Calculations on the gas-phase reaction ZrCp2(NMe2)2 → ZrCp2H(NMe2) + MeN=CH2 with PBE0-D3(BJ) (remark: not checked against measurements) yield a reaction enthalpy at 298 K of 158.5 kJ/mol and a reaction entropy at 298 K and 1 bar of 184 J/(mol K).